formula & space group & system & expt. & method & remark & result \\
\hline
Zn$_3$Al & #123 & (110) face, slab thickness = 11.8 Å & - & PBEsol & - & calculated E$_{gap}$ 0.00 eV \\
MgHfPtZn & F-43m & (110) surface, 4.5 Å film & - & r2SCAN & - & mean nearest-neighbour (NN) spacing 2.660 Å; z$_{max}$ − z$_{min}$ of the slab's atomic positions 2.698 Å; smallest interatomic separation 2.598 Å \\
CaMg8Al4 & C2/m & neutral Mg interstitial, 26-atom cell, from the pure elements & - & SevenNet-l3i5 (machine-learned potential) & - & formation enthalpy 1.63 eV \\
MgZn$_7$SSe$_7$ & #8 & neutral V$_{\mathrm{Zn}}$ (site 4 of 5), 32 atoms/cell & - & r2SCAN & - & mean radial shift ⟨Δr⟩ of the defect's first neighbours (negative if inward) -0.029 Å; maximum host-atom displacement 0.081 Å \\
Ti$_2$AlN & #194 & Ag$_{\mathrm{Al}}$, 25% Ag-doped & - & HSE06 & - & DOS within ~0.4 eV of E$_F$ 0.328 states/eV per atom \\
BaNi$_2$Al$_9$ & #191 & Fe$_{\mathrm{Al}}$ (2-fold site), on 1 of 18 sublattice sites & - & MACE-MPA-0 (machine-learned potential) & - & substitutional energy 0.70 eV \\
Mg6ZnGa & Fmmm & Sn substituting for Mg (next to 2 Ga, 8 Mg and 2 Zn), 1 in 24 & - & HSE06 & - & substitutional energy -0.11 eV \\
Sc2SnO2 & I4/mmm & (100) surface, 3.6 Å film & - & PBEsol & - & DOS within ~0.2 eV of E$_F$ 0.785 states/eV per atom \\
NaBGeO4 & I-4 & (100) surface, 4.8 Å film & - & HSEsol+SOC & - & E$_{vac}$ − E$_{CBM}$ 0.98 eV \\
ordered In$_{0.25}$Ga$_{0.75}$Se & #10 & sheet, 2-layer-thick film & - & r2SCAN+D4 & - & directional harmonic mean hole mass ⟨1/m$_h$*⟩⁻¹ 2.927 m_e \\
ZrTiSeTe3 & Pm & In substituting for Ti, 1 in 4 & - & r2SCAN+D3(BJ) & - & substitutional energy 2.20 eV \\
AlSnS$_2$ & #140 & (100) face, slab thickness = 3.9 Å & - & PET-OMat-S (machine-learned potential) & - & γ$_{surf}$ 0.19 J m⁻² \\
Ba$_2$Al & #189 & - & - & LDA & - & DOS within ~0.2 eV of E$_F$ 1.242 states/eV per atom \\
AsP & #166 & - & - & r2SCAN+rVV10 & - & DOS within ~0.4 eV of E$_F$ 0.160 states/eV per atom \\
LaGe2TaO8 & I-4 & - & - & r2SCAN & - & lattice constant a 4.930 Å; c-axis lattice parameter 11.16 Å \\
Sc4ZrN5 & Immm & (010) surface, 8.9 Å film & - & PET-MAD-S 1.6 (machine-learned potential) & - & γ$_{surf}$ 1.51 J m⁻² \\
HfS3 & P21/m & Sn substituting for S (site 3 of 3), 1 in 24 & undoped HfS3 (ZrSe3 type, P21/m): optical gap = 1.95 eV (diffuse reflectance spectroscopy) & LC-ωPBE & - & calculated widest gap in the density of states around E$_F$ 5.520 eV; calculated gap between the highest occupied and lowest unoccupied levels 5.520 eV \\
Pt$_2$Ni$_4$Al$_5$Ga & #44 & intermediate defect pair & - & MS-PBEl & - & DOS within ~0.4 eV of E$_F$ 0.401 states/eV per atom \\
gadolinium sulfofluoride & #129 & Cl$_{\mathrm{S}}$, on 1 of 8 sublattice sites & - & PBEsol & doubtful & total spin magnetic moment of the cell 55.22 μB; maximum site-projected spin moment 6.850 μB \\
ordered Hf$_{1.5}$Zr$_{1.5}$In$_4$ & #38 & - & - & WC & doubtful: it includes the strain energy of another functional's geometry & excess enthalpy over a mechanical mixture of P4/mbm Hf$_3$In$_4$ and P4/mbm Zr$_3$In$_4$ -11.77 meV per atom \\
RuIr & #187 & (11$\bar{2}$0) face, slab thickness = 4.1 Å & - & r2SCAN & - & mean nearest-neighbour (NN) spacing 2.463 Å; z$_{max}$ − z$_{min}$ of the slab's atomic positions 2.516 Å; smallest interatomic separation 2.426 Å \\
IrAsTe & #198 & (001) face, slab thickness = 9.2 Å & - & mBEEF & - & VBM depth below vacuum 5.12 eV \\
PtNi$_3$Al$_4$ & #139 & (100) face, slab thickness = 6.2 Å & - & HISS & - & calculated E$_{gap}$ 0.00 eV \\
MnCoNi$_6$ & #12 & neutral Co$_{\mathrm{Mn}}$, 32 atoms/cell & - & HSE06 & - & DOS within ~0.4 eV of E$_F$ 0.263 states/eV per atom; spin polarization near E$_F$ -20.48 %; maximum site-projected spin moment 3.936 μB \\